DFT results

Task: estimate the r²SCAN+rVV10 result for niobium replacing germanium in triclinic Tl<sub>2</sub>GeS<sub>3</sub> (P-1) (1 in 6).
Answer: net spin moment of the cell 1 μB and largest spin moment on one atom 0.489 μB

Q: What does r²SCAN+D3(BJ) give for tin replacing niobium in monoclinic Ba<sub>2</sub>LaNbO<sub>6</sub> (C2/m) (25% Sn)?
A: The net spin moment of the cell is 1 μB and the largest spin moment on one atom is 0.112 μB.

Q: What does DFT-PBEsol give for ruthenium replacing silver in tetragonal Ag<sub>2</sub>ZnSnS<sub>4</sub> (I-42m) (1 in 10) (remark: doubtful)?
A: The net spin moment of the cell is 0.190 μB and the largest spin moment on one atom is 0.065 μB.

Task: estimate the vdW-DF2 result for antimony replacing selenium (site 2 of 3) in monoclinic Hg<sub>6</sub>SSe<sub>5</sub> (C2) (1 in 15) (remark: doubtful).
Answer: net spin moment of the cell 0.334 μB and largest spin moment on one atom 0.073 μB

Q: What does r²SCAN+rVV10 give for nitrogen replacing sulfur in rhombohedral Cs<sub>4</sub>SSe (R-3m) (1 in 4)?
A: The net spin moment of the cell is 1 μB and the largest spin moment on one atom is 0.971 μB.

Q: What does mTASK give for Bi substituting for Cd in CdCrF6 (R-3) (1 in 4)?
A: The net spin moment of the cell is 9 μB and the largest spin moment on one atom is 2.501 μB.

Task: estimate the PBEsol+SOC result for a neutral rubidium vacancy in cubic KRbU<sub>2</sub>O<sub>6</sub> (Fm-3m) (40-atom cell) (remark: doubtful: the moment doesn't fit the electron count, so bands are partly filled on this k-mesh).
Answer: net spin moment of the cell 5.116 μB, largest spin moment on one atom 0.691 μB and largest orbital moment on one atom, in size 0.872 μB

Task: estimate the r²SCAN+D3(BJ)-ATM result for tantalum replacing hafnium in orthorhombic YAgHfS<sub>4</sub> (Imma) (12.5% Ta).
Answer: net spin moment of the cell 1 μB and largest spin moment on one atom 0.478 μB

Task: estimate the DFT (r2SCAN) result for a neutral nitrogen-on-carbon antisite defect (3-fold site) in rhombohedral K<sub>3</sub>CuC<sub>4</sub>N<sub>4</sub> (R3c) (24-atom cell).
Answer: net spin moment of the cell 1 μB and largest spin moment on one atom 0.197 μB

Task: estimate the DFT (r2SCAN) result for a neutral rubidium vacancy (site 2 of 3) in rhombohedral Rb<sub>3</sub>BiF<sub>6</sub> (R3) (30-atom cell).
Answer: net spin moment of the cell 1 μB and largest spin moment on one atom 0.179 μB

Q: What does GAM give for a neutral aluminum vacancy (next to 1 Ga and 3 Te) in trigonal Ga<sub>3</sub>AlTeSe<sub>3</sub> (P3m1) (64-atom cell) (remark: doubtful: the moment doesn't fit the electron count, so bands are partly filled on this k-mesh)?
A: The net spin moment of the cell is 0.594 μB and the largest spin moment on one atom is 0.103 μB.

Task: estimate the r²SCAN+D4 result for a neutral nitrogen vacancy (site 2 of 3) in monoclinic InAl<sub>2</sub>N<sub>3</sub> (Cc) (36-atom cell).
Answer: net spin moment of the cell 1 μB and largest spin moment on one atom 0.049 μB

Task: estimate the DFT (r2SCAN) result for phosphorus replacing oxygen (next to 1 Ni and 3 Ti) in orthorhombic NiTi<sub>2</sub>O<sub>5</sub> (Cmcm) (1 in 30).
Answer: net spin moment of the cell 11 μB and largest spin moment on one atom 1.652 μB

Task: estimate the DFT-PBEsol result for Sb substituting for Te (site 5 of 6) in Mg3CdZn2Te6 (P1) (1 in 24) (remark: doubtful).
Answer: net spin moment of the cell 0.315 μB and largest spin moment on one atom 0.073 μB

Q: What does r²SCAN+D3(BJ) give for zinc replacing selenium (site 2 of 2) in gamma-InSe (1 in 14) (remark: doubtful)?
A: The net spin moment of the cell is 0.250 μB and the largest spin moment on one atom is 0.018 μB.

Q: What does mBEEF give for a neutral cesium vacancy (16-fold site) in rhombohedral Cs<sub>4</sub>BeP<sub>2</sub> (R-3m) (28-atom cell) (remark: doubtful)?
A: The net spin moment of the cell is 0.997 μB.

Q: What does DFT-PBEsol give for Mn substituting for Co (next to 6 Co and 6 Cu) in Co4NiCu3 (R-3m) (1 in 16) (remark: doubtful)?
A: The net spin moment of the cell is 28.18 μB.

Q: What does DFT (r2SCAN) give for titanium replacing barium in cubic BaSnO<sub>3</sub> (1 in 7) (remark: doubtful: the moment doesn't fit the electron count, so bands are partly filled on this k-mesh)?
A: The net spin moment of the cell is 1.395 μB and the largest spin moment on one atom is 0.908 μB.

Task: estimate the DFT-PBEsol result for a neutral niobium vacancy in ferroelectric LiNbO<sub>3</sub> (40-atom cell).
Answer: net spin moment of the cell 5 μB and largest spin moment on one atom 0.818 μB

Q: What does DFT-PBEsol give for a neutral nitrogen vacancy (site 4 of 7) in rhombohedral InGa<sub>2</sub>Al<sub>4</sub>N<sub>7</sub> (R3m) (42-atom cell)?
A: The net spin moment of the cell is 1 μB and the largest spin moment on one atom is 0.037 μB.

Q: What does r²SCAN+D3(BJ) give for tin replacing gallium in tetragonal LiZn<sub>2</sub>GaSe<sub>4</sub> (I-42m) (1 in 4) (remark: doubtful)?
A: The net spin moment of the cell is 0.111 μB and the largest spin moment on one atom is 0.021 μB.

Task: estimate the MGGAC result for a neutral Nb vacancy (site 1 of 2) in K3TaNb2O9 (Pm) (30-atom cell) (remark: doubtful: the moment doesn't fit the electron count, so bands are partly filled on this k-mesh).
Answer: net spin moment of the cell 4.883 μB and largest spin moment on one atom 0.937 μB

Q: What does DFT (r2SCAN) give for a neutral fluorine vacancy (site 1 of 3) in monoclinic CuZnF<sub>5</sub> (C2/c) (28-atom cell) (remark: not the ground state)?
A: The net spin moment of the cell is 5 μB and the largest spin moment on one atom is 1.197 μB.

Q: What does DFT (r2SCAN) give for cadmium replacing nickel in ilmenite NiTiO<sub>3</sub> (1 in 8) (remark: not the ground state)?
A: The net spin moment of the cell is 14 μB and the largest spin moment on one atom is 1.664 μB.